Simulation summary

A gallium-for-silicon substitution (Ga_Si) (4-fold site) in cubic Co3Si7 (Im-3m, cubic) (1 out of 28) was studied in DFT (r2SCAN), where its lattice constant a equals 7.923 Å, its average distance from the impurity site to the 4 nearest atoms equals 2.411 Å and its relative change in mean atomic volume equals 0.520 %. A neutral Bi vacancy (site 1 of 4) in CaLa2Bi9 (P4/mmm) (24-atom cell) was studied in vdW-DF3-opt1, where its average DOS within approximately ±0.4 eV of the Fermi level equals 0.620 states/eV per atom. orthorhombic Na2LiSc6Nb3N12 (Fmm2, orthorhombic) was studied in DFT (PBEsol), where its calculated band gap equals 0.79 eV. The (010) surface of Ba2AgCu (P21/m) (6.9 Å film) was studied in DFT (r2SCAN), where its average DOS within approximately ±0.2 eV of the Fermi level equals 0.791 states/eV per atom. Within hybrid DFT (HSE06), 4Hc-tantalum diselenide (P63mc, hexagonal) is found to have an average DOS within approximately ±0.4 eV of the Fermi level of 0.547 states/eV per atom. monoclinic V7W2Mo2 (C2/m, monoclinic) was studied in r²SCAN+rVV10, where its calculated band gap equals 0.00 eV. Within HSEsol, orthorhombic Ca3InGa(0 0 1) surface (Cmcm, orthorhombic) (7.9 Å thick film) (remark: doubtful) is found to have an average DOS within approximately ±0.2 eV of the Fermi level of 0.664 states/eV per atom. monoclinic LaPdAl2Ge (C2, monoclinic) was studied in DFT (r2SCAN), where its volume equals 19.7 Å3/atom. Within DFT (PBEsol), monoclinic V2GeO6(1 0 0) surface (C2/m, monoclinic) (13.8 Å thick film) is found to have a total magnetic moment per atom of 0.22 μ_B/atom. Within MACE-MPA-0 (machine-learned potential), orthorhombic zinc metasilicate (Ibam, orthorhombic) is found to have an E_f of -2.40 eV atom⁻¹. Experimentally, ZnSiO3 (phase not stated) has a formation enthalpy of -1260 kJ/mol, or -2.612 eV/atom (298 K). A (110) film of La4Sc (about 8 Å thick ({100} on the underlying cubic axes), with Lu for the outermost La) was studied in DFT (r2SCAN), where its calculated band gap equals 0.00 eV. Within DFT (r2SCAN), a neutral oxygen interstitial defect (O_i) in cubic Mg6CrS8 (Fm-3m, cubic) (supercell of 30 atoms) is found to have an average DOS within approximately ±0.4 eV of the Fermi level of 0.391 states/eV per atom, a DOS spin polarization near EF of 47.77 %, a M_tot per cell of 4.113 μB and a largest atomic spin magnetic moment of 2.754 μB. The (10-10) surface of Li2BaMg2Si2 (R-3m) (6.5 Å film) was studied in DFT (PBEsol), where its average nearest-neighbor distance ⟨dNN⟩ equals 2.712 Å, its film thickness measured between the outermost atomic centers equals 6.325 Å and its minimum distance between any two atoms equals 2.542 Å. Within DFT (r2SCAN), a neutral Ge-on-Sn antisite in Hf2SnGeO8 (Pmmm) (48-atom cell) is found to have a calculated width of the largest electronic gap close to EF of 2.197 eV and a calculated gap between the highest occupied and lowest unoccupied levels of 2.197 eV. Cl substituting for N in AlN (Fm-3m) (12.5% Cl) was studied in hybrid DFT (HSE06), where its calculated width of the largest electronic gap close to EF equals 3.357 eV, its calculated gap between the highest occupied and lowest unoccupied levels equals 0.000 eV and its largest atomic spin magnetic moment equals 0.004 μB. Experimentally, undoped AlN (wurtzite, P63mc) has a band gap of 6.1 eV (0 K). Within HSE06+D3(BJ), a neutral Te-on-S antisite (site 2 of 7) in W3VS7Te (P3m1) (36-atom cell) is found to have an average DOS within approximately ±0.4 eV of the Fermi level of 0.055 states/eV per atom, a DOS spin polarization near EF of -65.06 %, a M_tot per cell of 3 μB and a largest atomic spin magnetic moment of 1.063 μB.